With PBEsol on HSE06 geometries, we obtain for Ba on Hf's site next to interstitial F in monoclinic HfO2 (P21/c) (charge 0, spin 1/2, about C1 symmetry, nucleus: F with 3 Hf at 2.17 to 2.66 Å, 2 O at 2.27 to 2.37 Å and 1 Ba at 2.40 Å, part of the defect, 3.02 Å from the atom with the most spin) (remark: a lower, rearranged state exists) a Voronoi spin population of the atom of 0.001 electrons.